Calculated properties

formula & system & method & remark & result \\
\hline
O interstitial near the interfaces of HfO$_2$ on SiO$_2$ on Si(001) & depth 0.8 Å in Si at interface 1 (top (001) Si face against SiO$_2$), bonded to 2 Si in charge state 0 and to 2 Si in charge state -2 & HSE06 & one site in one model; one charge is only metastable; the defect moves or rebonds away from this site; not converged with the cell's size; its depth differs with its charge; this method missed its lab check & energy of the -1/-2 charge transition level above the valence-band maximum of silicon -3.44 eV; (-1/-2) charge transition level below the CBM of Si 4.57 eV; trap energy E$_T$ − E$_V$ for the -1/-2 transition, with respect to the a-SiO$_2$ valence band 0.43 eV; E$_c$ − E(-1/-2), amorphous SiO$_2$ 7.04 eV; trap energy E$_T$ − E$_V$ for the -1/-2 transition, with respect to the a-HfO$_2$ valence band -0.25 eV; E$_c$ − E(-1/-2), amorphous HfO$_2$ 5.80 eV \\
H interstitial near the SiO$_2$/Si(001) interface (model 2) & 1.1 Å into the Si from interface 1, bonded to 2 Si at charge +1, bonded to 1 Si at charge -1 & HISS & one site in one model; a metastable level in HSE06; includes a wider rearrangement of the stack; the same calculation in HSE06 missed its lab check & energy of the +1/0 charge transition level above the valence-band maximum of silicon 1.07 eV \\
V_O defect in the interface region of Si$_4$O$_5$N$_2$ on Si(001) & 4.7 Å from interface 1 in a-Si$_4$O$_5$N$_2$, coordinated by 2 Si & HISS & one site in one model; one charge is only metastable; the defect moves or rebonds away from this site; its rebonding leaves an atom further out short of a bond; not converged with the cell's size; the same calculation in HSE06 missed its lab check & energy of the +2/+1 charge transition level above the valence-band maximum of silicon -0.20 eV \\